Computed values

When Ni₅Pt in Cm is calculated with r²SCAN, the states at the Fermi level is 1.18 per eV per atom.
When SrInGe in Pnma is calculated with r²SCAN, the volume is 27.2 Å³/atom.